Calculated properties

| Compound | Symmetry | Functional | Formation energy [eV per atom] |
|---|---|---|---|
| HfIrCu | Cmcm | r2SCAN meta-GGA | -0.67 |